First-principles data

Crystal & Space group & Case & Method & Result \\
\hline
MgO & - & pair made of titanium incorporated on the magnesium sublattice and lithium incorporated on the magnesium sublattice, charge +1 & r2SCAN meta-GGA & average partial charge from Bader analysis of 3 magnesium atoms 3.8 Å away from the defect center 1.67 e; average partial charge from Bader analysis of 2 magnesium atoms 4.0 Å away from the defect center 1.67 e; Bader charge on a single Mg atom at 4.3 Å from the defect centre 1.67 e \\
IrAl & No. 221 & vacancy-assisted magnesium migration, on Ir's site, paired with a vacancy of Ir & r2SCAN meta-GGA & Bader charge of Mg in the lowest-energy configuration 1.60 e; μ(Mg) in the lowest-energy state 0 Bohr magnetons; ΔV_rel (ground state) -1.8 Å3; nearest magnesium-aluminum separation in the lowest-energy state 2.64 Å; nearest magnesium-iridium separation in the lowest-energy state 2.94 Å \\
TaN & P-6m2 & Mg migration by the interstitial mechanism & r2SCAN meta-GGA & Bader charge on Mg at the saddle point 1.53 e; magnetic moment of Mg at the transition state 0 Bohr magnetons; defect relaxation volume in the saddle-point configuration 22.0 Å3; shortest Mg–N separation in the transition-state geometry 1.82 Å; shortest Mg–Ta separation in the transition-state geometry 2.30 Å \\
GaAs & - & pair made of magnesium incorporated on the gallium sublattice and an arsenic-on-gallium antisite, charge -1, atom: Mg with 4 As at 2.53 to 2.55 Å, part of the defect & r2SCAN meta-GGA & ground-state q_Bader(Mg) 1.53 e \\